Computed values

When monoclinic Au$_2$Ba$_2$Sn (space group C2/m, monoclinic) is calculated with SevenNet-l3i5 (machine-learned potential), the cell volume per atom is 32.2 Å³ per atom. We ran r²SCAN on tetragonal Ni$_6$SnTa (space group P4/mmm, tetragonal) (remark: without LO-TO splitting) and found that its highest Γ-point phonon frequency is 261 cm-1. We ran r²SCAN on AgTaCl6 (space group R-3) and found that its cell volume per atom is 25.1 Å³ per atom. When tetragonal AuBa$_2$O$_4$Sc (space group P4/mmm, tetragonal) is calculated with LDA, the directionally averaged hole effective mass (harmonic mean) is 0.893 m_0, the modulus of rigidity (Hill average) is 36.49 GPa, the Hill Young's modulus E$_H$ is 98.30 GPa, the elastic tensor component C$_{11}$ is 191.1 GPa and the elastic tensor component C$_{12}$ is 58.86 GPa. When trigonal Al$_4$AsGa$_2$P$_5$ (space group P3m1, trigonal) is calculated with r2SCAN+D3(BJ), the directionally averaged hole effective mass (harmonic mean) is 0.373 m_0. We ran r²SCAN on half-Heusler GeHfPt (space group F$\bar{4}$3m, cubic) (at 5 GPa) and found that its cell volume per atom is 18.6 Å³ per atom. When rhombohedral BiO$_6$SbSr$_2$ (space group R$\bar{3}$, rhombohedral) is calculated with PBEsol+U+D3(BJ) (remark: without LO-TO splitting), the highest Γ-point phonon frequency is 674 cm-1. We ran GGA-PBEsol on hexagonal Hf$_2$OSi (space group P6$_3$/mmc, hexagonal) (+1.5% biaxial strain in the (0001) plane) and found that its lowest zone-centre optic mode frequency (negative when imaginary) is 60.57 cm-1. We ran r²SCAN on CaNiSi2 (space group C2/m) and found that its cell volume per atom is 17.4 Å³ per atom. We ran MACE-MPA-0 (machine-learned potential) on monoclinic Cu$_5$Sn (space group C2, monoclinic) and found that its cell volume per atom is 13.6 Å³ per atom. When Ba4AsCl5 (space group Immm) is calculated with MACE-MPA-0 (machine-learned potential), the cell volume per atom is 37.3 Å³ per atom. We ran r2SCAN+D3(BJ) on trigonal HfPt$_2$S$_3$Se$_3$ (space group P3m1, trigonal) and found that its lowest zone-centre optic mode frequency (negative when imaginary) is 23.13 cm-1. We ran LDA on rhombohedral ordered Cd$_{0.5}$Zn$_{0.5}$S$_{0.75}$Te$_{0.25}$ (space group R3m, rhombohedral) and found that its ΔE$_f$ is -0.62 eV per atom. We ran HSE on monoclinic yttrium scandate (space group P2$_1$/m, monoclinic) and found that its calculated minimum vertical band gap is 5.726 eV. When trigonal AlClS (space group P3m1, trigonal) is calculated with PET-OMAD-S+D3(BJ) (machine-learned potential), the lowest zone-centre optic mode frequency (negative when imaginary) is 61.66 cm-1. We ran HISS on tetragonal CoNiPt$_4$ (space group P4/mmm, tetragonal) (+2.25% uniaxial strain along [100]) and found that its cell volume per atom is 14.4 Å³ per atom. We ran r2SCAN+D3(BJ) on tetragonal ordered Mg$_{0.5}$Hg$_{0.5}$Si$_{0.5}$Ge$_{0.5}$As$_2$ (space group I$\bar{4}$, tetragonal) and found that its cell volume per atom is 23.9 Å³ per atom. We ran r²SCAN on cubic BaBiK (space group F$\bar{4}$3m, cubic) and found that its calculated band-gap energy is 1.12 eV. We ran PET-OMAD-S (machine-learned potential) on hexagonal InRbS$_4$Y$_2$ (space group P$\bar{6}$m2, hexagonal) and found that its lowest zone-centre optic mode frequency (negative when imaginary) is 42.32 cm-1. When trigonal GaIn$_2$La$_3$ (space group P$\bar{3}$m1, trigonal) (-0.75% uniaxial strain along [11-20]) is calculated with HSE, the DOS within ~0.2 eV of E$_F$ is 0.334 states/eV per atom, the total energy per atom referenced to zero strain is 0.347 meV per atom and the axial stress under uniaxial loading (tensile positive) is -0.535 GPa. When NbIrCo (space group P63/mmc) (+1.2% uniaxial strain along [11-20]) is calculated with HSE, the DOS within ~0.2 eV of E$_F$ is 0.516 states/eV per atom, the total energy per atom referenced to zero strain is 2.253 meV per atom and the axial stress under uniaxial loading (tensile positive) is 4.301 GPa. We ran BEEF-vdW on tetragonal PdRuSc$_2$ (space group P4/mmm, tetragonal) and found that its cell volume per atom is 17.4 Å³ per atom. When cubic GaNiTa (space group F$\bar{4}$3m, cubic) is calculated with PET-OMat-S (machine-learned potential), the cell volume per atom is 15.8 Å³ per atom. When cubic InSY$_3$ (space group Pm$\bar{3}$m, cubic) is calculated with r²SCAN, the cell volume per atom is 27.4 Å³ per atom.